DFT results

Q: What does GGA-PBEsol give for PdSn<sub>3</sub> in Cmce (+3% biaxial (100) strain at constant perpendicular cell length)?
A: The calculated band gap is 0.00 eV.

Q: What does HSE06+D3 give for carbon disulfide (CS<sub>2</sub>) in Cmce (+4.5% biaxial (010) strain at constant perpendicular cell length)?
A: The calculated band gap is 4.45 eV.

Q: What does TPSS give for Nb<sub>3</sub>Cr<sub>3</sub>C<sub>2</sub>N<sub>4</sub> in P3m1?
A: The calculated band gap is 0.00 eV.

Task: estimate the rev-vdW-DF2 result for Ta2P in Pnma.
Answer: calculated band gap 0.00 eV